Computed values

α-silicon nitride (P31c, no. 159), Mn_{Si}, 6c site, 4-fold coordinated by nitrogen, average site–N distance 1.74 Å | HSE06 | nearest-neighbour distance dNN of Mn (neighbour: N), charge +1: 1.75 Å | manganese displacement from the lattice site in the +1 charge state: 0.14 Å | nearest-neighbour distance dNN of Mn (neighbour: N), charge 0: 1.77 Å | manganese displacement from the lattice site in the 0 charge state: 0.14 Å | nearest-neighbour distance dNN of Mn (neighbour: N), charge -1: 1.85 Å | manganese displacement from the lattice site in the -1 charge state: 0.08 Å